Formula & Method & Migration barrier [eV] \\
\hline
Si(II)-O-Si(IV) migration pathway for silicon at the SiO₂/Si(110) interface (model A, across 2, Si-O-Si = 128°) & r²SCAN (VASP, on a learned potential's structure, mesh: 4) & 1.58 \\